[r2SCAN] MnPd8Au2 intermetallic [No. 12]: enthalpy of formation = -0.2 eV atom⁻¹
[r2SCAN] Nb3Co2Si [Fd-3m]: enthalpy of formation = -0.3 eV atom⁻¹
[r2SCAN+rVV10] C21H14N2O3 [No. 4]: enthalpy of formation = -0.1 eV atom⁻¹
[r2SCAN] barium copper arsenide (Ba3Cu4As4) [No. 12]: enthalpy of formation = -0.8 eV atom⁻¹
[r2SCAN] CaYRhGa intermetallic [No. 38]: enthalpy of formation = -0.7 eV atom⁻¹
[r2SCAN+rVV10] C4H17N2O12P3Zn2 [No. 7]: enthalpy of formation = -1.1 eV atom⁻¹
[r2SCAN+rVV10] barium palladium antimonide (BaPd2Sb2) [No. 139]: enthalpy of formation = -0.9 eV atom⁻¹
[r2SCAN] MnAgOTe [No. 129]: enthalpy of formation = -0.9 eV atom⁻¹
[r2SCAN+rVV10] CaZnTe2O6 [No. 15]: enthalpy of formation = -1.7 eV atom⁻¹
[r2SCAN] Mg6GaAl intermetallic [No. 123]: enthalpy of formation = 0.0 eV atom⁻¹
[r2SCAN] CaY3Ru2 intermetallic [No. 123]: enthalpy of formation = -0.3 eV atom⁻¹
[r2SCAN] Ba2Cu3AuSb4 [P-4m2]: enthalpy of formation = -0.6 eV atom⁻¹
[r2SCAN] Ca12Zn6Sn intermetallic [No. 204]: enthalpy of formation = -0.3 eV atom⁻¹
[r2SCAN] niobium rhodium antimonide (Nb6RhSb) [No. 200]: enthalpy of formation = -0.2 eV atom⁻¹
[r2SCAN+U] ZFO [No. 160]: enthalpy of formation = -1.7 eV atom⁻¹ [measured: ZnFe2O4 (Fd-3m): formation enthalpy = -1169.4 kJ/mol, or -1.7314 eV/atom]
[r2SCAN] Cr2Rh6Pd [C2/m]: enthalpy of formation = -0.1 eV atom⁻¹
[r2SCAN] Cu2Y2GeSi [No. 187]: enthalpy of formation = -0.7 eV atom⁻¹
[r2SCAN] Ba3Sr4Ca intermetallic [No. 71]: enthalpy of formation = 0.0 eV atom⁻¹
[r2SCAN+rVV10] Tl2AcBiS4 [P2/m]: enthalpy of formation = -1.1 eV atom⁻¹
[r2SCAN+rVV10] potassium copper thorium selenide (KCuThSe3) [No. 63]: enthalpy of formation = -1.5 eV atom⁻¹
[r2SCAN] Y3Ni8Zn [R3m]: enthalpy of formation = -0.4 eV atom⁻¹
[r2SCAN] Rh14IrPt intermetallic [No. 38]: enthalpy of formation = 0.0 eV atom⁻¹
[r2SCAN+rVV10] CsRbSn2Bi2 intermetallic [No. 156]: enthalpy of formation = -0.4 eV atom⁻¹
[r2SCAN] Zr2AlAs [Amm2]: enthalpy of formation = -0.9 eV atom⁻¹